DFT results

## RuNi4Si10 (C2/m), Pt substituting for Ni (site 2 of 2), 1 in 12
DFT (r2SCAN) results
substitution energy: -0.2 eV

## SiSe2 (P21/c), Ir substituting for Si (site 2 of 2), 1 in 8
BEEF-vdW results
remark: doubtful
substitution energy: 2.3 eV

## Pd3Cu4 intermetallic (R-3, rhombohedral), Zn_Cu (next to 8 Cu), 1 in 16
DFT (PBEsol) results
substitution energy: -0.7 eV

## TlCoF6 (R-3), Zn substituting for Co, 1 in 4
DFT (PBEsol) results
substitution energy: -0.9 eV

## Mg7Au intermetallic (Fm-3m, cubic), Ca_Mg (next to 12 Mg), 1 in 56
DFT (r2SCAN) results
remark: doubtful
substitution energy: 0.7 eV

## MgCu2SiS4 (Pmn2_1, orthorhombic), Cr_Cu, 1 in 8
optB88-vdW results
remark: doubtful: it includes the strain energy of another functional's geometry
substitution energy: 0.8 eV

## zinc-blende AlP, Mo_Al, 1 in 27
PET-OMat-S (machine-learned potential) results
substitution energy: 3.0 eV

## Ti3Ta4VC4 (P3m1), Hf substituting for Ti (site 1 of 3), 1 in 12
PET-OMAD-S (machine-learned potential) results
substitution energy: 0.2 eV

## tin antimonide (SnSb3) (R-3m, rhombohedral), Pb_Sb, 1 in 24
vdW-DF-C09 results
remark: doubtful: it includes the strain energy of another functional's geometry
substitution energy: 0.3 eV

## La3Pd2Sn4 intermetallic (C2/m, monoclinic), Lu_La (8-fold site), 1 in 12
vdW-DF2 results
remark: doubtful: it includes the strain energy of another functional's geometry
substitution energy: 1.0 eV

## P4N6O (Pnnm, orthorhombic), Ge_P (next to 4 N), 1 in 16
DFT (r2SCAN) results
remark: doubtful
substitution energy: 3.6 eV

## stannite Cu2CdGeSe4 (I-42m, tetragonal), Hg_Cd, 1 in 5
WC results
remark: doubtful: it includes the strain energy of another functional's geometry
substitution energy: 0.6 eV

## hexagonal Ga2S3, Sb_S (site 1 of 3), 1 in 18
WC results
remark: doubtful: it includes the strain energy of another functional's geometry
substitution energy: 2.1 eV

## Ta2Si (I4/mcm), Ni substituting for Ta, 1 in 16
SOGGA11 results
substitution energy: 0.9 eV

## CdZn3S2Se2 (P-4m2, tetragonal), P_S, 1 in 8
r2SCAN+D3(BJ) results
substitution energy: 2.5 eV

## Pb6S5Se (P-3m1, trigonal), I_S (site 2 of 3), 1 in 15
hybrid DFT (HSE06) results
remark: doubtful: it includes the strain energy of another functional's geometry
substitution energy: 0.8 eV

## tantalum boride (Ta3B2) (P4/mbm, tetragonal), Hf_Ta (12-fold site), 1 in 24
DFT (PBEsol) results
substitution energy: 0.7 eV

## B2 NiMn (Pm-3m), W substituting for Mn, 1 in 16
DFT (PBEsol) results
substitution energy: 0.9 eV

## Y4Rh3Au intermetallic (P4/mmm, tetragonal), Lu_Y (13-fold site), 1 in 16
DFT (r2SCAN) results
substitution energy: -0.1 eV

## Ge3SeTe2 (P3m1), S substituting for Se, 1 in 4
DFT (PBEsol) results
substitution energy: 0.0 eV

## Ti2MnPt2CuAl2 (P-4m2, tetragonal), Ge_Al, 1 in 8
DFT (r2SCAN) results
substitution energy: 1.4 eV

## W4STe7 (P3m1, trigonal), Sb_Te (site 1 of 7), 1 in 28
r2SCAN+rVV10 results
remark: doubtful
substitution energy: 1.3 eV

## HfZrSn intermetallic (P31m, trigonal), Ti_Hf, 1 in 9
rev-vdW-DF2 results
remark: doubtful: it includes the strain energy of another functional's geometry
substitution energy: 0.0 eV

## In5AlP3Sb3 (Cm, monoclinic), Bi_Sb (next to 4 In), 1 in 9
DFT (r2SCAN) results
substitution energy: 0.5 eV